bis(N,N'-diisopropylacetamidinato)manganese adsorbed on hydroxylated α-Al2O3(0001), with 15.3 bridging OH per nm² (coverage 0.73 per nm², intact) was studied in rev-vdW-DF2//r2SCAN+rVV10 (remark: not checked against measurements), where its binding energy to the surface (negative if bound) equals -1.08 eV.